First-principles data

Within PBE+rVV10L, HfSiO₄ (F4̄3m) (with the lattice vectors of GeSiO₄) (remark: doubtful) is found to have a directionally averaged hole effective mass (harmonic mean) of 2.117 m₀. A freestanding sheet of Ga₄N₃Cl₃ (uniaxially strained by -1% along a shortest lattice vector) was studied in LDA, where its directionally averaged hole effective mass (harmonic mean) equals 2.082 m₀, its elastic strain energy equals 1.184 meV per atom and its σ2D (uniaxial, tensile positive) equals -1.403 N/m. GeSi₃O₈ (C2) (+1% (001) biaxial strain) was studied in GLLB-SC (remark: doubtful), where its directionally averaged hole effective mass (harmonic mean) equals 2.839 m₀. Within LDA, a sheet of GeS is found to have a directionally averaged hole effective mass (harmonic mean) of 0.181 m₀. Within PBE, CdZnGe₂O₆ (R3) is found to have a directionally averaged hole effective mass (harmonic mean) of 2.761 m₀. 2H-SiC (P6₃mc) (+0.75% (0001) biaxial strain) was studied in PBE, where its directionally averaged hole effective mass (harmonic mean) equals 0.595 m₀, its elastic strain energy equals 2.085 meV per atom and its mean in-plane stress σ∥ (positive = tensile) equals 4.227 GPa. When unstrained SiC (α, P63mc) is measured, the hole mass is 1 m_e (weighted average). Within optB86b-vdW, a sheet of SiPS3 is found to have a directionally averaged hole effective mass (harmonic mean) of 0.682 m₀. the lithium gold indium selenide LiAuIn₂Se₄ (I4̄) was studied in PBEsol, where its directionally averaged hole effective mass (harmonic mean) equals 0.150 m₀.